We ran transition-state theory on optB88-vdW//r2SCAN+rVV10 on MoCl5 adsorbed on a full inhibitor layer of acetic acid (bound by AcOH → C2H3O2* + ½ H2; 7.6 per nm²), less one molecule per cell, on Ru(0001) (clean surface) (supercell area of 1.57 nm²) (remark: not checked against measurements; the adsorbed precursor is ionized, so this holds only at about one per cell; with estimated vibrations) and found that its Arrhenius activation energy of molecular desorption (400 °C) is 1.58 eV, its log10 of the rate constant of molecular desorption in s⁻¹ (250 °C) is 1.6, its log10 of the rate constant of molecular desorption in s⁻¹ (400 °C) is 5.0 and its log10 of the rate constant of molecular desorption in s⁻¹ (550 °C) is 7.1.
When dichlorobis(cyclopentadienyl)hafnium adsorbed on methylated amorphous SiO$_{2}$ with 2.8 Si-CH$_{3}$/nm² and 1.4 OH/nm² (model of SiOCH) (supercell area of 1.45 nm²) is calculated with transition-state theory on ωB97M-V//r2SCAN+rVV10 (remark: not checked against measurements; one patch of a glass that a learned potential made; the slab may have a lower form), the Arrhenius activation energy of molecular desorption (250 °C) is 0.86 eV, the log10 of the rate constant of molecular desorption in s⁻¹ (150 °C) is 8.0, the log10 of the rate constant of molecular desorption in s⁻¹ (250 °C) is 10.0, the log10 of the rate constant of molecular desorption in s⁻¹ (350 °C) is 11.3 and the log10 of the rate constant of molecular desorption in s⁻¹ (450 °C) is 12.2.
We ran transition-state theory on HSE06-D3(BJ)//r2SCAN+rVV10 on methoxo(methyl)bis(methylcyclopentadienyl)hafnium adsorbed on a full inhibitor layer of bis(dimethylamino)dimethylsilane (bound by SiMe2(NMe2)2 + H* → SiC4H12N* + C2H7N; 1.7 per nm²), less one molecule per cell, on amorphous HfO$_{2}$ with 6.7 OH per 100 Å² of surface (supercell area of 1.19 nm²) (remark: not checked against measurements; one patch of a glass that a learned potential made; with estimated vibrations) and found that its Arrhenius activation energy of molecular desorption (250 °C) is 1.55 eV, its log10 of the rate constant of molecular desorption in s⁻¹ (150 °C) is 0.2, its log10 of the rate constant of molecular desorption in s⁻¹ (250 °C) is 3.8 and its log10 of the rate constant of molecular desorption in s⁻¹ (350 °C) is 6.2.
When bis(ethylbenzene)molybdenum adsorbed on a full inhibitor layer of acetic acid (bound by AcOH → C2H3O2* + ½ H2; 7.4 per nm²) on bare W(110) (1.48 nm² cell) is calculated with transition-state theory on optB88-vdW//r2SCAN+rVV10 (remark: not checked against measurements; with estimated vibrations), the Arrhenius activation energy of molecular desorption (250 °C) is 0.82 eV, the log10 of the rate constant of molecular desorption in s⁻¹ (150 °C) is 8.7, the log10 of the rate constant of molecular desorption in s⁻¹ (250 °C) is 10.6 and the log10 of the rate constant of molecular desorption in s⁻¹ (350 °C) is 11.8.
We ran transition-state theory on rev-vdW-DF2//r2SCAN+rVV10 on MoO2Cl2 adsorbed on a full inhibitor layer of acetic acid (bound by AcOH + NH2* → C2H3O2* + NH3; 4.3 per nm²), less one molecule per cell, on amorphous Si3N4 with 4.3 NH2 and 4.3 NH per nm² (1.16 nm² cell) (remark: not checked against measurements; one patch of a glass that a learned potential made; the slab has a lower form; with estimated vibrations) and found that its Arrhenius activation energy of molecular desorption (400 °C) is 1.06 eV, its log10 of the rate constant of molecular desorption in s⁻¹ (250 °C) is 7.4, its log10 of the rate constant of molecular desorption in s⁻¹ (400 °C) is 9.7 and its log10 of the rate constant of molecular desorption in s⁻¹ (550 °C) is 11.2.
When SiH4 adsorbed on amorphous Al$_{2}$O$_{3}$ with 7.2 OH per 100 Å² of surface (supercell area of 1.11 nm²) is calculated with transition-state theory on rev-vdW-DF2//r2SCAN+rVV10 (remark: not checked against measurements; includes a surface proton's move; one patch of a glass that a learned potential made; the slab has a lower form), the Arrhenius activation energy of molecular desorption (250 °C) is 0.24 eV, the log10 of the rate constant of molecular desorption in s⁻¹ (150 °C) is 11.8, the log10 of the rate constant of molecular desorption in s⁻¹ (250 °C) is 12.4, the log10 of the rate constant of molecular desorption in s⁻¹ (350 °C) is 12.8 and the log10 of the rate constant of molecular desorption in s⁻¹ (450 °C) is 13.0.
When bis(ethylcyclopentadienyl)ruthenium adsorbed on a full inhibitor layer of 2,2,6,6-tetramethyl-3,5-heptanedione (enol) (bound by Hthd → C11H19O2* + ½ H2; 1.3 per nm²), less one molecule per cell, on Cu(111) (clean surface) (supercell area of 1.48 nm²) is calculated with transition-state theory on optB88-vdW//r2SCAN+rVV10 (remark: not checked against measurements; the inhibitors move aside, over an unknown barrier; with estimated vibrations), the Arrhenius activation energy of molecular desorption (250 °C) is 1.21 eV, the log10 of the rate constant of molecular desorption in s⁻¹ (150 °C) is 3.8, the log10 of the rate constant of molecular desorption in s⁻¹ (250 °C) is 6.6 and the log10 of the rate constant of molecular desorption in s⁻¹ (350 °C) is 8.5.